Calculated properties

We ran DFT-LDA on a 2D sheet of In2TeSe (uniaxial ΔL/L_0 = +2% along the in-plane direction orthogonal to a shortest lattice vector) (remark: doubtful) and found that its electron affinity is 4.41 eV. When a sheet of MoSSe is calculated with DFT (PBE) (remark: doubtful), the electron affinity is 3.73 eV. When a 2D sheet of Ga6TeSe2S3 (uniaxial Δa/a_0 = -1.6%, with a the shortest lattice vector) is calculated with DFT (PBEsol) (remark: doubtful), the electron affinity is 4.08 eV. We ran HSE06@PBE on a 2D sheet of ZrHf3S8 and found that its electron affinity is 4.78 eV. When a 2D sheet of HfS2 (+1.5% equibiaxial in-plane strain) is calculated with MS2, the electron affinity is 5.05 eV. We ran DFT (PBE) on a 2D sheet of SnO (+6% equibiaxial in-plane strain) and found that its electron affinity is 2.82 eV. We ran r2SCAN meta-GGA on a 2D sheet of ZrSn2S3Se3 (cell parameters taken from TiSn2S3Se3) (remark: doubtful) and found that its electron affinity is 5.62 eV. We ran DFT (PBEsol) on a 2D sheet of BiTeI (remark: doubtful) and found that its electron affinity is 4.07 eV. When a 2D sheet of ZrSn2S6 (+1% equibiaxial in-plane strain) is calculated with DFT (PBE), the electron affinity is 5.78 eV. We ran HSE06@PBE on a 2D sheet of PbO (uniaxial ΔL/L_0 = +1.5% along the in-plane direction orthogonal to a shortest lattice vector) and found that its electron affinity is 1.85 eV. We ran HSE06@PBE on a 2D sheet of PtSSe (+1.2% equibiaxial in-plane strain) (remark: doubtful) and found that its electron affinity is 4.41 eV. When a 2D sheet of WS2 is calculated with DFT (PBE), the electron affinity is 3.91 eV. When a 2D sheet of GeSnO2 is calculated with DFT (PBEsol) (remark: doubtful), the electron affinity is 2.78 eV. We ran HSE06 hybrid DFT on a 2D sheet of SnGeO4 and found that its electron affinity is 5.06 eV. We ran optB88-vdW on a 2D sheet of GeSe (remark: doubtful) and found that its electron affinity is 3.88 eV. When a sheet of WSeTe is calculated with PBE0@PBE (remark: doubtful), the electron affinity is 3.24 eV.